Cu2Pd3Ca (space group P6/mmm)
functional: r2SCAN meta-GGA
volume: 16.8 Å³/atom

AlAu2ZnF7 (space group Imma)
functional: r2SCAN meta-GGA
energy of formation: -2.21 eV/atom

alpha-VBiPbO5
functional: HSE06 hybrid DFT
calculated least direct gap: 4.06 eV

orthorhombic perovskite MnCaO3, (210) surface plane
functional: r2SCAN meta-GGA
surface energy: 1.56 J/m2

Hf3GeO8 (space group I-42m)
functional: r2SCAN, of the electrons alone, at long wavelengths
refractive index: 2.126
birefringence: 0.078

Ta4HfBa3O15 (space group P4/mbm)
functional: r2SCAN+rVV10
volume: 13.9 Å³/atom

Zr4HfN (space group P63/mmc)
functional: r2SCAN meta-GGA
net moment: 0.00 μB/atom

Ti5Ir (space group Cmmm), (010) surface
functional: r2SCAN meta-GGA
work function: 4.37 eV